Task: estimate the hybrid DFT (HSE06) result for Er2OS2 [P21/c, monoclinic] (remark: 4f levels left out).
Answer: calculated energy gap 3.6 eV

Task: estimate the r²SCAN + SOC result for BaLu2F8 [C2/m, monoclinic].
Answer: valence-band spin splitting Δv 0.00 meV, VB spin-splitting coefficient α 0.00 eV Å, spin-orbit-induced spin splitting in the conduction band 0.00 meV and coefficient α of the linear-in-k spin splitting in the conduction band 0.00 eV Å